Crystal	Symmetry	Case	Functional	Result
tetragonal RbK₂CrF₇	P4/mbm	-	r2SCAN	maximum site-projected spin moment 1.960 Bohr magnetons
rhombohedral Na₂TiMoO₆	R3	under biaxial strain of +3% in the (0001) plane	PET-OMAD-S (machine-learned potential)	V/N 11.8 A^3/atom